Computed values

transition-state theory on optB88-vdW//r2SCAN+rVV10 run on amorphous SiO2 with 4.1 OH per nm², MoO2Cl2 adsorbed on a full inhibitor layer of dichlorodimethylsilane (bound by SiMe2Cl2 + H* → SiC2H6Cl* + HCl; 2.8 per nm²), 1.45 nm² cell, gas at 10 Pa (remark: not checked against measurements; one patch of a glass that a learned potential made; the slab has a lower form; with estimated vibrations) finished: base-10 logarithm of the equilibrium fractional coverage of the intact adsorbate at 400 °C, without reactions = -9.2